According to DFT (PBEsol), TaNb2W4Ru [#166] has a B_0 of 270 GPa.
According to PET-OMat-S (machine-learned potential), Pt5TiGe3 [#38] has a B_0 of 151 GPa.
At the DFT (LDA) level, LaRuMnSi2 [#119] (remark: doubtful) shows a B_0 of 136 GPa.
According to SevenNet-l3i5 (machine-learned potential), CaAgCl4 [#140] has a B_0 of 35 GPa.
According to DFT (r2SCAN), Ga4NPAs2 [#115] has a B_0 of 93 GPa.
At the hybrid DFT (HSE06) level, Cu2Al [#139] shows a B_0 of 127 GPa.
According to MACE-MPA-0 (machine-learned potential), MgPbSnSe3 [#156] (on the lattice of MgPbSnS3) has a B_0 of 81 GPa.
At the DFT (PBEsol) level, RbYO2 [#194] (at 10 GPa) shows a B_0 of 131 GPa.
According to DFT (r2SCAN), Sr2AuAl [#38] has a B_0 of 35 GPa.
According to DFT (r2SCAN), RbGaAsH [#186] (on the lattice of RbAlAsH) has a B_0 of 35 GPa.
According to PET-MAD-S 1.6 (machine-learned potential), Ta6ZrRu [#139] has a B_0 of 153 GPa.
According to PBEsol+D3, AlInSi2Te6 [#149] has a B_0 of 35 GPa.